Crystal, Symmetry, System, Method, Remark, Result
SrRhGa3, "I4mm, tetragonal", "neutral V_Rh center, 25-atom simulation cell, with respect to the elemental phases", DFT-LDA, doubtful: it includes the strain energy of another functional's geometry, defect formation energy 1.8 eV
A15 Mo3Ge, Pm-3n, "neutral Ge vacancy, 32-atom cell", GGA-PBEsol, -, mean outward shift of the defect site's first shell of neighbours -0.051 Å; largest shift of a host atom 0.052 Å